| Formula | Space group | Theory | Remark | ΔHf [eV per atom] |
|---|---|---|---|---|
| CaPbSe2 | R-3m | PET-OMat-S (machine-learned potential) | - | -1.28 |
| CaCl4 | P-1 | WC | doubtful: it includes the strain energy of another functional's geometry | -1.48 |